Compound & System & Theory & Remark & Result \\
\hline
amorphous form of InGaZnO₄ & H that isn't a hydroxyl's at an O vacancy holding one H (charge 0; with one electron trapped on metals) & r2SCAN meta-GGA & not checked against measurements; a learned potential made the glass; such forms are almost never the stable ones; most sites may ionize in a larger cell; some sites aren't minima in HSE06; some sites ionize in HSE06; some sites have a separate and much higher structure than the next lower charge's & ⟨a_iso(¹H)⟩ over 34 sites 78 MHz; lowest ¹H Fermi contact hyperfine coupling among 34 sites 4.0 MHz; maximum isotropic ¹H hyperfine coupling constant over 34 sites 278 MHz; standard deviation (1σ) of the ¹H isotropic hyperfine coupling constant over 34 sites 77 MHz; ¹H A_iso, averaged over the 6 sites where it is bonded to 1 Ga and 1 Zn 80 MHz \\
amorphous multicomponent oxide with In, Ga and Zn cations in a mole ratio of 1:1:4 & H atom (neighbours Ga at 1.68 Å (which has 4 O), Zn at 1.71 Å (4 O), Zn at 2.20 Å (4 O); nearest O at 2.38 and 2.41 Å) at an O vacancy holding one H (charge 0; as H on metal; the missing O was bonded to 2 Ga and 2 Zn; nearest metals Ga at 1.8 Å, Zn at 1.8 Å, Zn at 2.5 Å, Ga at 2.6 Å and Zn at 3.3 Å) & HSE06 on r2SCAN geometries & not checked against measurements; a learned potential made the glass; it may ionize in a larger cell; this form is never the stable one in HSE06 & isotropic part of the ¹H hyperfine tensor 6.6 MHz; smallest-magnitude principal value of the ¹H hyperfine tensor 5.4 MHz; second-strongest principal hyperfine coupling to the hydrogen-1 nucleus 5.9 MHz; principal ¹H hyperfine coupling constant of greatest magnitude 8.6 MHz \\
amorphous multicomponent oxide with In, Ga and Zn cations in a mole ratio of 1:1:2 & H atom (neighbours In at 1.80 Å (which has 5 O); nearest O at 2.41 and 2.67 Å) at an O vacancy with one H 4.0 Å away (charge 0; as H on metal; the missing O was bonded to 2 In and 2 Zn; the metals nearest to the vacant site are Ga at 1.8 Å, In at 2.0 Å, Zn at 2.1 Å, Zn at 2.8 Å and Zn at 3.3 Å) & HSE06 on r2SCAN geometries & not checked against measurements; a learned potential made the glass; this form is never the stable one in HSE06 & isotropic part of the ¹H hyperfine tensor 11 MHz; smallest-magnitude principal value of the ¹H hyperfine tensor 9.7 MHz; second-strongest principal hyperfine coupling to the hydrogen-1 nucleus 10.5 MHz; principal ¹H hyperfine coupling constant of greatest magnitude 12.9 MHz \\
amorphous gallium zinc oxide with an atomic Ga:Zn ratio of 1:5 & H atom (neighbours Zn at 1.65 Å (which has 2 O), Zn at 1.73 Å (3 O); nearest O at 2.56 and 2.79 Å) at an O vacancy holding one H (charge 0; as H on metal; the missing O was bonded to 1 Ga and 2 Zn; nearest metals Zn at 1.6 Å, Ga at 1.9 Å, Zn at 1.9 Å, Zn at 3.1 Å and Zn at 3.5 Å) & HSE06 on r2SCAN geometries & not checked against measurements; a learned potential made the glass; it may ionize in a larger cell; this form is never the stable one in HSE06 & isotropic part of the ¹H hyperfine tensor 123 MHz; smallest-magnitude principal value of the ¹H hyperfine tensor 119 MHz; second-strongest principal hyperfine coupling to the hydrogen-1 nucleus 122 MHz; principal ¹H hyperfine coupling constant of greatest magnitude 127 MHz \\
amorphous indium zinc oxide with an atomic In:Zn ratio of 5:1 & H atom (neighbours Zn at 1.75 Å (which has 3 O), In at 2.20 Å (4 O); nearest O at 2.38 and 2.74 Å) at interstitial H (charge 0; as H on metal; nearest metals Zn at 1.8 Å, In at 2.2 Å, In at 2.8 Å, In at 3.0 Å and Zn at 3.1 Å) & r2SCAN meta-GGA & a learned potential made the glass; the structure isn't a minimum in HSE06; this form is never the stable one in HSE06 & isotropic part of the ¹H hyperfine tensor 732 MHz; smallest-magnitude principal value of the ¹H hyperfine tensor 731 MHz; second-strongest principal hyperfine coupling to the hydrogen-1 nucleus 732 MHz; principal ¹H hyperfine coupling constant of greatest magnitude 734 MHz \\
amorphous indium gallium oxide with an atomic In:Ga ratio of 1:5 & H that isn't a hydroxyl's at an O vacancy holding one H (charge 0; with one electron trapped on metals) & r2SCAN meta-GGA & not checked against measurements; a learned potential made the glass; such forms are almost never the stable ones; some sites may ionize in a larger cell; some sites aren't minima in HSE06; some sites have a separate and much higher structure than the next lower charge's & ¹H A_iso, averaged over the 9 sites where it is bonded to 1 In and 1 Ga 42 MHz \\
amorphous multicomponent oxide with In, Ga and Zn cations in a mole ratio of 3:2:1 & H atom (neighbours Ga at 1.63 Å (which has 4 O), In at 1.84 Å (4 O); nearest O at 2.34 and 2.35 Å) at an O vacancy with one H 3.1 Å away (charge 0; as H on metal; the missing O was bonded to 2 In and 2 Ga; the metals nearest to the vacant site are Zn at 2.2 Å, In at 2.2 Å, In at 2.3 Å, In at 2.5 Å and Ga at 3.6 Å) & LAK on r2SCAN geometries & not checked against measurements; a learned potential made the glass; it may ionize in a larger cell; this form is never the stable one in HSE06 & isotropic part of the ¹H hyperfine tensor 26.3 MHz; smallest-magnitude principal value of the ¹H hyperfine tensor 25.2 MHz; second-strongest principal hyperfine coupling to the hydrogen-1 nucleus 25.7 MHz; principal ¹H hyperfine coupling constant of greatest magnitude 28.0 MHz \\